First-principles data

Calculations on As on Te's site next to interstitial H in zinc-blende CdTe (space group F-43m) (charge 0) with r²SCAN (remark: such values missed their lab check, which had only other elements) yield an average initial-state Cd 3d core-level shift (CLS, binding-energy scale) from pristine bulk for 3 atoms in the shell 2.9 Å from the defect center, lower in value of the shell's 2 environments of -0.17 eV, an initial-state ΔEB(Cd 3d) w.r.t. perfect crystal (one atom at r = 2.9 Å from defect center, higher-valued of 2 site types at this r) of 0.37 eV, a ΔEB(Te 3d) relative to the perfect crystal (initial state, mean of 3 atoms 4.4 Å from the defect centre) of 0.13 eV, a ΔEB(Te 3d) relative to the perfect crystal (initial state, mean of 4 atoms 4.6 Å from the defect centre) of -0.03 eV and a ΔEB(Te 3d) relative to the perfect crystal (initial state, mean of 3 atoms 5.0 Å from the defect centre) of -0.09 eV.